crystal	space group	case	method	remark	result	experimental value
AgMg2	No. 139	-	PBEsol	without LO-TO splitting	highest Γ-point phonon frequency 266 cm^-1	-
BiSb3Se2Te4	No. 8	Pb-on-Sb substitution (Pb_Sb) (site 3 of 3), 1 in 9	PBE+D3(BJ)	doubtful	total magnetization of the cell 0.269 μB; largest local spin magnetic moment μ_spin 0.018 μB	-
CuTe	Fm-3m	(110) surface, 3.8 Å film	PBEsol	-	mean NN distance 2.540 Å; distance between the top and bottom atomic planes of the slab 2.096 Å; minimum distance between any two atoms 2.540 Å	-
CaBa(110) surface	No. 221	19.6 Å film	PBEsol	-	electron work function 2.48 eV	-
GaNbO4	C2/m	(001) surface, 6.3 Å film	PBEsol	-	mean NN distance 1.884 Å; distance between the top and bottom atomic planes of the slab 4.665 Å; minimum distance between any two atoms 1.784 Å	-
MoCr2Si6	C222	(001) surface, 12.9 Å film	PBE+rVV10L	doubtful: it includes the strain energy of another functional's geometry	surface energy γ 2.23 J/m^2	-
CdO	F-43m	-	PBE0	-	theoretical band-gap energy 1.67 eV	CdO (phase not stated): band gap 0.84 eV (100 K, indirect, thermoreflectance)
rock-salt sodium fluoride	-	Cl-on-F substitution (Cl_F), 1 in 16	PBE	-	theoretical maximum bandgap in the neighbourhood of the Fermi energy 5.837 eV; theoretical energy gap between occupied and unoccupied states 5.837 eV	undoped NaF (Fm-3m): band gap 11.5 eV (approximate)